Simulation summary

CCSD(T) with measured sublimation enthalpies predicts that the reaction MoO2I2(g) + 3/2 HCHO(g) → Mo(s) + 3/2 CO2(g) + 1/2 H2O(g) + 2 HI(g) has a reaction enthalpy ΔH at T = 298 K of -1.09 eV.

CCSD(T) with measured sublimation enthalpies gives the reaction Ru(CH2CHCH2)2(cod)(g) + 7 N2H4(g) → Ru(s) + 14 HCN(g) + 18 H2(g) (cod: 1,5-cyclooctadiene) a reaction enthalpy ΔH at T = 298 K of 9.86 eV.

ωB97M(2) with measured sublimation enthalpies gives the reaction Rh(CH2CHCH2)3(g) + 21/2 H2(g) → Rh(s) + 9 CH4(g) (remark: the same calculation in ωB97M-V missed its lab check) a reaction enthalpy ΔH at T = 298 K of -9.68 eV.